Within transition-state theory on optB88-vdW//r2SCAN+rVV10, the reaction C4H10O3P* + H2 → BuPO3H2 + H* at a full inhibitor layer of butylphosphonic acid (bound by BuPO3H2 + OH* → PC4H10O3* + H2O; 0.7 per nm²) on methyl-functionalized amorphous SiO2 (model of SiOCH) with 2.8 Si-CH3/nm² and 1.4 OH/nm² (1.45 nm² cell, gas at 10 Pa) (remark: r2SCAN+rVV10 missed its lab check on layers' densities and losses; one patch of a glass that a learned potential made; the slab may have a lower form) is found to have an Arrhenius activation energy of the surface reaction starting from the adsorbed state at 250 °C of 1.77 eV, a log10 of the first-order rate constant for reaction of the adsorbed species, in s⁻¹, at 250 °C of -6.7, a log10 kr (reverse reaction, kr in s⁻¹) at 250 °C of 6.3, an Arrhenius desorption energy E_des of the gaseous product, T = 250 °C of 0.66 eV, a log10 k_des (k_des in s⁻¹) for the gaseous product at 250 °C of 11.8 and a base-10 logarithm of the reactive sticking coefficient, 250 °C of -19.5.